Computed values

compound & space group & system & method & remark & result \\
\hline
GdRu$_{4}$Sn$_{6}$(100) surface & I-42m & 10.2 Å thick film & HSE06 & - & density of states within about 0.2 eV of the Fermi level 0.338 states/eV per atom; spin polarisation near the Fermi level 6.14 %; largest spin moment on one atom 7.149 μB \\
Ti$_{2}$Pd$_{2}$In(100) surface & P4/mbm & 3.7 Å thick film & HISS & - & density of states within about 0.2 eV of the Fermi level 0.497 states/eV per atom \\
ScTi$_{2}$N$_{2}$(010) surface & Immm & 4.1 Å thick film & HSE06 & - & density of states within about 0.2 eV of the Fermi level 0.365 states/eV per atom \\
Cu$_{5}$Al$_{4}$(110) surface & I4/mmm & 11.1 Å thick film & GGA-PBEsol & - & density of states within about 0.2 eV of the Fermi level 0.416 states/eV per atom \\
W4Ni9 & R-3m & (10-11) surface, 11.8 Å film & GAM & - & density of states within about 0.2 eV of the Fermi level 1.173 states/eV per atom \\
Nb3Mo2Ru & - & (010) film, about 14 Å thick ({110} on the underlying cubic axes), with Pt for the outermost Ru & MVS & doubtful & density of states within about 0.2 eV of the Fermi level 0.702 states/eV per atom \\
Cr2Ta2C3 & C2/m & - & HISS & - & density of states within about 0.2 eV of the Fermi level 0.270 states/eV per atom \\
Nb$_{3}$WMo$_{2}$(010) surface & Cm & 8.0 Å thick film & HSE06 & - & density of states within about 0.2 eV of the Fermi level 0.768 states/eV per atom \\
TiNi2Si3 & I4/mmm & (101) surface, 3.7 Å film & optPBE-vdW & - & density of states within about 0.2 eV of the Fermi level 0.586 states/eV per atom \\
Ni2CuAl2 & P3m1 & (11-20) surface, 5.9 Å film & HSE06 & - & density of states within about 0.2 eV of the Fermi level 0.398 states/eV per atom \\
Ta$_{8}$Zn & - & (110) surface slab, roughly 14 angstroms thick & vdW-DF3-opt2 & - & density of states within about 0.2 eV of the Fermi level 0.951 states/eV per atom \\
W$_{2}$RuPt & I4/mmm & - & r²SCAN & - & density of states within about 0.2 eV of the Fermi level 0.421 states/eV per atom; mean Fermi velocity 7.186 10⁵ m/s \\